[r²SCAN] Ta6Rh5Ir [Immm]: calculated band gap with spin-orbit coupling = 0.00 eV
[r²SCAN] ScPtAl [Pnma]: permittivity at 633 nm (ε1) = -0.27, permittivity at 633 nm (ε2) = 16
[r2SCAN+rVV10] Na5TaS4Cl2 [Amm2]: distance to the next valence band = 0.22 eV
[r²SCAN] GdMnSi [P4/nmm]: electrons per atom (filled shells, Si 3p) = 3.3, band centre from the Fermi level (filled shells, Si 3p) = -2.80 eV
[r²SCAN] VRh2Ir8 [C2/m]: resistivity times mean free path along worst axis = 8.38 ×10⁻¹⁶ Ω m²
[r²SCAN] BaGd2ZnO5 [Pnma]: elastic constant (C44) = 53.7 GPa, elastic constant (C55) = 80.8 GPa, elastic constant (C66) = 33.9 GPa
[r²SCAN] Ba5B4TeO14 [P4/mnc]: electron density of states mass = 0.98 m_e, effective density of conduction states at 300 K = 2.5e+19 per cm³, distance to the next conduction band = 0.32 eV, hole mass = 5.2 m_e, hole density of states mass = 10 m_e, effective density of valence states at 300 K = 8.2e+20 per cm³
[r2SCAN shifted to the HSE06 gap] Mg3AlSb3 [Pnma]: refractive index at 589 nm (along a) = 5.16, refractive index at 589 nm (along b) = 4.70, refractive index at 589 nm (along c) = 5.06
[r²SCAN] SrMg9Zn3 [C2/m]: bulk modulus = 42 GPa
[r²SCAN] Y3Zn2Al4 [C2/m]: colour CIELAB (L*) = 71, colour CIELAB (a*) = 5, colour CIELAB (b*) = -5, colour CIELAB (C*) = 7
[r²SCAN] ScCu8Ga3 [P3m1]: width of hyperbolic range = 0.00 eV, mean interband ε2 from 800 to 2500 nm = 80
[r2SCAN+U+rVV10] RbAgFe2Br8 [P-3]: nearest neighbours (Fe–Br) = 2.35 Å, nearest neighbours (Ag–Br) = 2.81 Å, nearest neighbours (Rb–Br) = 3.82 Å
[r²SCAN] Ga8Al [I4/mmm]: formation energy = 0.15 eV per atom
[r²SCAN] ZnP [Pbca]: elastic constant (C11) = 153 GPa, elastic constant (C12) = 54.6 GPa, elastic constant (C13) = 44.4 GPa, elastic constant (C22) = 176 GPa, elastic constant (C23) = 44.6 GPa, elastic constant (C33) = 157 GPa
[r2SCAN+U shifted to the HSE06 gap] NiFeV4O12 [C2]: refractive index at 589 nm (at 13° from c) = 2.15, refractive index at 589 nm (along b) = 2.20, refractive index at 589 nm (at 33° from a) = 2.32
[r2SCAN+rVV10] C16H13BrN2O3 [Cc]: volume = 10.0 Å³ per atom